Boltzmann equation in r2SCAN, with Be's mass set to 28.1 predicts that Be3SiAs2Te2 in P-4m2 (temperature: 300, mass of: Be, mass: 28.1) has an orientation-averaged phonon thermal conductivity at 300 K from the Boltzmann transport equation using r²SCAN and a modified mass for one element of 45.01 W/m-K, a lattice thermal conductivity along the most conductive direction at 300 K (BTE, r2SCAN, atomic mass of one element changed) of 51.21 W/m-K, a κ_lat along the lowest-conductivity axis (T = 300 K, BTE, r²SCAN, mass of one atomic species changed) of 32.60 W/m-K, a ratio of maximum to minimum directional lattice thermal conductivity at 300 K from the Boltzmann transport equation with r2SCAN and an altered atomic mass for one element of 1.57, a r2SCAN BTE isotope-pure κ_ph at T = 300 K, averaged over directions, with one element assigned a different mass of 49.28 W/m-K and a r²SCAN BTE mode-averaged phonon linewidth normalized by frequency at 300 K with mass substitution on one element of 0.32 %.
Boltzmann equation in r2SCAN, with Be's mass set to 37.2 gives tetragonal Be2SSe in P-4m2 (temperature: 300, mass of: Be, mass: 37.2) an orientation-averaged phonon thermal conductivity at 300 K from the Boltzmann transport equation using r²SCAN and a modified mass for one element of 41.90 W/m-K, a lattice thermal conductivity along the most conductive direction at 300 K (BTE, r2SCAN, atomic mass of one element changed) of 44.90 W/m-K, a κ_lat along the lowest-conductivity axis (T = 300 K, BTE, r²SCAN, mass of one atomic species changed) of 35.90 W/m-K, a ratio of maximum to minimum directional lattice thermal conductivity at 300 K from the Boltzmann transport equation with r2SCAN and an altered atomic mass for one element of 1.25, a r2SCAN BTE isotope-pure κ_ph at T = 300 K, averaged over directions, with one element assigned a different mass of 44.59 W/m-K and a r²SCAN BTE mode-averaged phonon linewidth normalized by frequency at 300 K with mass substitution on one element of 0.43 %.
Boltzmann equation in r2SCAN, with La's mass set to 300 gives rhombohedral Ge3Ir4LaP9 in R3 (temperature: 300, mass of: La, mass: 300.0) an orientation-averaged phonon thermal conductivity at 300 K from the Boltzmann transport equation using r²SCAN and a modified mass for one element of 12.26 W/m-K, a lattice thermal conductivity along the most conductive direction at 300 K (BTE, r2SCAN, atomic mass of one element changed) of 12.76 W/m-K, a κ_lat along the lowest-conductivity axis (T = 300 K, BTE, r²SCAN, mass of one atomic species changed) of 12.01 W/m-K, a ratio of maximum to minimum directional lattice thermal conductivity at 300 K from the Boltzmann transport equation with r2SCAN and an altered atomic mass for one element of 1.06, a r2SCAN BTE isotope-pure κ_ph at T = 300 K, averaged over directions, with one element assigned a different mass of 12.43 W/m-K and a r²SCAN BTE mode-averaged phonon linewidth normalized by frequency at 300 K with mass substitution on one element of 0.40 %.
Boltzmann equation in r2SCAN, with Ta's mass set to 31 gives triclinic Bi7O16Ta in P-1 (temperature: 300, mass of: Ta, mass: 31.0) an orientation-averaged phonon thermal conductivity at 300 K from the Boltzmann transport equation using r²SCAN and a modified mass for one element of 3.17 W/m-K, a lattice thermal conductivity along the most conductive direction at 300 K (BTE, r2SCAN, atomic mass of one element changed) of 4.04 W/m-K, a κ_lat along the lowest-conductivity axis (T = 300 K, BTE, r²SCAN, mass of one atomic species changed) of 2.35 W/m-K, a ratio of maximum to minimum directional lattice thermal conductivity at 300 K from the Boltzmann transport equation with r2SCAN and an altered atomic mass for one element of 1.72, a r2SCAN BTE isotope-pure κ_ph at T = 300 K, averaged over directions, with one element assigned a different mass of 3.17 W/m-K and a r²SCAN BTE mode-averaged phonon linewidth normalized by frequency at 300 K with mass substitution on one element of 2.70 %.
Boltzmann equation in r2SCAN, with Be's mass set to 24.3 predicts that tetragonal BeMg2P6Si3 in I-42d (temperature: 300, mass of: Be, mass: 24.3) has an orientation-averaged phonon thermal conductivity at 300 K from the Boltzmann transport equation using r²SCAN and a modified mass for one element of 18.29 W/m-K, a lattice thermal conductivity along the most conductive direction at 300 K (BTE, r2SCAN, atomic mass of one element changed) of 19.00 W/m-K, a κ_lat along the lowest-conductivity axis (T = 300 K, BTE, r²SCAN, mass of one atomic species changed) of 16.86 W/m-K, a ratio of maximum to minimum directional lattice thermal conductivity at 300 K from the Boltzmann transport equation with r2SCAN and an altered atomic mass for one element of 1.13, a r2SCAN BTE isotope-pure κ_ph at T = 300 K, averaged over directions, with one element assigned a different mass of 18.53 W/m-K and a r²SCAN BTE mode-averaged phonon linewidth normalized by frequency at 300 K with mass substitution on one element of 0.57 %.
Boltzmann equation in r2SCAN+rVV10, with Rb's mass set to 132.9 predicts that orthorhombic CdCsRbSnTe4 in Fdd2 (temperature: 300, mass of: Rb, mass: 132.9) has an orientation-averaged phonon thermal conductivity at 300 K from the Boltzmann transport equation using r²SCAN and a modified mass for one element of 0.25 W/m-K, a lattice thermal conductivity along the most conductive direction at 300 K (BTE, r2SCAN, atomic mass of one element changed) of 0.37 W/m-K, a κ_lat along the lowest-conductivity axis (T = 300 K, BTE, r²SCAN, mass of one atomic species changed) of 0.19 W/m-K, a ratio of maximum to minimum directional lattice thermal conductivity at 300 K from the Boltzmann transport equation with r2SCAN and an altered atomic mass for one element of 1.98, a r2SCAN BTE isotope-pure κ_ph at T = 300 K, averaged over directions, with one element assigned a different mass of 0.25 W/m-K and a r²SCAN BTE mode-averaged phonon linewidth normalized by frequency at 300 K with mass substitution on one element of 5.75 %.
Boltzmann equation in r2SCAN, with Hf's mass set to 91.2 predicts that tetragonal hafnium zirconate in I-4m2 (temperature: 300, mass of: Hf, mass: 91.2) has an orientation-averaged phonon thermal conductivity at 300 K from the Boltzmann transport equation using r²SCAN and a modified mass for one element of 12.94 W/m-K, a lattice thermal conductivity along the most conductive direction at 300 K (BTE, r2SCAN, atomic mass of one element changed) of 15.50 W/m-K, a κ_lat along the lowest-conductivity axis (T = 300 K, BTE, r²SCAN, mass of one atomic species changed) of 7.81 W/m-K, a ratio of maximum to minimum directional lattice thermal conductivity at 300 K from the Boltzmann transport equation with r2SCAN and an altered atomic mass for one element of 1.98, a r2SCAN BTE isotope-pure κ_ph at T = 300 K, averaged over directions, with one element assigned a different mass of 13.01 W/m-K and a r²SCAN BTE mode-averaged phonon linewidth normalized by frequency at 300 K with mass substitution on one element of 1.94 %.
Boltzmann equation in r2SCAN+rVV10, with Na's mass set to 1 gives rhombohedral InNaP2Sn in R3m (temperature: 300, mass of: Na, mass: 1.0) an orientation-averaged phonon thermal conductivity at 300 K from the Boltzmann transport equation using r²SCAN and a modified mass for one element of 8.38 W/m-K, a lattice thermal conductivity along the most conductive direction at 300 K (BTE, r2SCAN, atomic mass of one element changed) of 10.77 W/m-K, a κ_lat along the lowest-conductivity axis (T = 300 K, BTE, r²SCAN, mass of one atomic species changed) of 3.60 W/m-K, a ratio of maximum to minimum directional lattice thermal conductivity at 300 K from the Boltzmann transport equation with r2SCAN and an altered atomic mass for one element of 2.99, a r2SCAN BTE isotope-pure κ_ph at T = 300 K, averaged over directions, with one element assigned a different mass of 8.68 W/m-K and a r²SCAN BTE mode-averaged phonon linewidth normalized by frequency at 300 K with mass substitution on one element of 2.02 %.